DFT results

Calculations on La-doped wurtzite Al0.67Sc0.33N with La on 8.33% of cation sites ((0001) film, in-plane biaxial strain 0%, a single quasi-random Al28Sc16La4N48 configuration, best (lowest) unconstrained path found for reversing P in 48 f.u.) with HSE06 on r²SCAN+rVV10 geometries (remark: not checked against measurements) yield a switching barrier Eb of 56.1 meV per formula unit.